Computed values

B2GP-PLYP-D3(BJ)//ωB97X-D3(BJ) gives the ZnI + F⁺ + 2e⁻ channel in the electron ionization of gas-phase ZnFI (remark: not checked against measurements) a thermodynamic threshold (T = 0 K) of 22.42 eV.

r²SCAN+rVV10 gives CF3 on the 0.25 ML hcp-O (2×2) precovered Ru(0001) surface (molecular adsorbate, areal density 0.99 nm⁻²) (remark: not checked against measurements) an adsorption energy, defined as E(adsorbate/surface) − E(surface) − E(free adsorbate) of -2.28 eV.

r²SCAN+rVV10 predicts that one Ar atom in non-crystalline Si3N4 (in the limiting constriction of one cell, whose centre lies 1.92 Å from the nearest atom of the undistorted network, shortest contact 2.36 Å for Ar···N) (remark: a learned potential made the glass; bonds of the glass change; the gas only turns or shifts at the saddle; counted from a lower form of the glass; a lower path may be missing) has a length of the activated jump of 0.4 Å, a maximum net host-atom displacement Δr_max for the jump of 1.2 Å, a diffusion barrier of that individual hop from its less stable site, with coarser settings of 0.24 eV and an activation energy for that single hop out of the deeper well (coarser computational settings) of 1.32 eV.

r²SCAN+rVV10 gives the reaction Ga* + 3 F* + 2 Sn(acac)2(g) → Ga vacancy + GaF(acac)2(g) + 2 SnF(acac)(g) at a top Ga atom (originally bonded to 5 F) on (01-12) GaF3 at the fivefold site (2.01 nm² supercell) (remark: this method missed its lab check on which materials etch) an overall reaction energy, normalized per atom removed of 3.17 eV.

HSE predicts that the vacancy–vacancy complex (V_{O}–V_{Ti}) in antiferrodistortive SrTiO3 (charge -1, spin 1/2, on the O site with 4 Sr and 2 Ti at a mean 2.49 Å, about C1 symmetry, nucleus: Ti with 6 O at 1.84 to 2.03 Å, 2.0 Å from the atom with the most spin) (remark: this charge is never the stable one; some of the distortion may be the host's own) has a ⁴⁷Ti principal hyperfine coupling constant (smallest in magnitude) of 2.96 MHz, a ⁴⁷Ti principal hyperfine coupling constant (intermediate in magnitude) of 3.91 MHz, a ⁴⁷Ti hyperfine matrix eigenvalue with the largest absolute value of 4.57 MHz and a core-polarization (CP) term of the ⁴⁷Ti contact hyperfine interaction of -1.98 MHz.

transition-state theory on HSE06-D3(BJ)//r²SCAN+rVV10 predicts that RuO4 adsorbed on m-ZrO2(-111) hydroxylated with 4.5 bridging OH nm⁻² (surface cell area 1.33 nm²) (remark: not checked against measurements; includes a rearrangement of the surface) has an E_a(molecular desorption, 250 °C) in the Arrhenius rate law of 1.21 eV, a log10 of the molecular desorption rate constant in s⁻¹ at 150 °C of 2.9, a log10 of the molecular desorption rate constant in s⁻¹ at 250 °C of 5.7, a log10 of the molecular desorption rate constant in s⁻¹ at 350 °C of 7.6 and a log10 of the molecular desorption rate constant in s⁻¹ at 450 °C of 8.9.

PBEsol on r²SCAN+rVV10 geometries gives a slab model of the orthorhombic Pca21 HfO2 (001) surface (free-standing, 6 cation layers) (polar axis c, 1×2 cell, with 2 × (OH⁻ added on the positive face and H⁺ added on the negative face), doped with 1 Al for Hf and 1 F for O per 52 Å² cell, dopants in the outermost cation layer at the polarization's positive face) (remark: not checked against measurements) a solution energy (taking up corundum and HF and giving off monoclinic HfO2 and H2O) of -1.147 eV per Al.

ωB97M-V//ωB97X-D3(BJ) gives gas-phase cleavage of the parent ion GeBr2I2⁺ into the fragment ion GeBr2I⁺ and atomic I (remark: not checked against measurements) a dissociation energy (T = 0 K) of 0.81 eV.

RPBE//rev-vdW-DF2 gives the reaction MoO(OH)Br2* → MoOBr2* + OH* on Mo(110) (remark: further bonds break past the saddle) a barrier height from the adsorbed reactant to the transition state of 0.88 eV.

PBEsol (partly with r²SCAN force constants) + T-matrix and Boltzmann transport gives Ta on In's site in ZnInGaO4 (R3m) (ordered model, charge +2, no free-carrier scattering, averaged over directions) (remark: the same calculation in r2SCAN missed its lab check on dopants that give free carriers; the defect's scattering is probably a little low; the real, disordered material conducts heat much less well) a defect density threshold for 10% suppression of κ_ph at T = 300 K of 4e+19 per cm³ and a defect density threshold for 50% suppression of κ_ph at T = 300 K of 9.1e+20 per cm³.

ωB97M-V without VV10//ωB97X-D3(BJ) gives gaseous MoI4 (name: molybdenum tetraiodide) a permanent dipole moment (PDM) of 0.00 D.

LAK on r²SCAN geometries gives InGaZnO4 (R3m) with Sn on 11.1% of the In sites (1.4×10²¹ cm⁻³) (crystal with Ga and Zn in separate layers, periodic array of neutral dopants, at the undoped r2SCAN lattice, no spin-orbit coupling) (remark: the same calculation in HSE06 missed its lab check) a theoretical bandgap shift of the undoped host with the same number of added electrons and a uniform compensating background of 0.017 eV, an optical band gap widening (undoped host, same electron concentration, jellium background) of 1.343 eV, an optical mass m_opt with the donors replaced by host atoms and jellium at the same free-electron count of 0.465 m_0 and an unscreened free-carrier plasma energy of the undoped crystal with as many electrons and a uniform neutralising background of 2.01 eV.

PBEsol on rescaled r²SCAN geometries predicts that a freestanding (111) thin film (t = 1.91 nm) of Au (Fm-3m) (thickness of 8 atomic planes) has a Fermi-level DOS per atom of 0.298 states/(eV atom).

r²SCAN gives an O atom (bonded to 1 In and 3 Zn; 3.04 Å from the defect) at interstitial H (charge -1; as a hydroxyl; nearest metals Zn at 2.4 Å, Zn at 2.5 Å, Zn at 2.5 Å, Ga at 2.7 Å and In at 2.8 Å) in In-Ga-Zn oxide (amorphous, 5:1:6 metal atomic ratio) (remark: such values missed their lab check; a learned potential made the glass; it may ionize in a larger cell; metals trap two of the electrons, and in HSE06 such forms are almost never as stable as charge +1; includes a lasting rearrangement of the glass) a C_Q (e²qQ/h) of ¹⁷O of -4.69 MHz and a η_Q of 0.30.

HISS predicts that one F atom replacing one O atom in amorphous In-Ga-Zn oxide (In:Ga:Zn atomic ratio 4:1:1) (averaged across sites, E_F at the CBM, relative to half the F2 and half the O2 energies) (remark: a learned potential made the glass; not checked against measurements; the sites that gave a value needn't be typical; some sites trap no further electrons; some of its traps are shallow in r2SCAN, and may ionise in a larger cell) has a formation energy in charge state -1 of 1.02 eV.

r²SCAN+rVV10 predicts that one Ru atom on free-standing monolayer 1H-WSe2 with one W vacancy (where it lands from above) has a Ru Bader charge of 0.31 e, a Hirshfeld moment on Ru of 0.08 μB, a total magnetic moment of 2 μB and a shortest Ru-Se distance of 2.28 Å.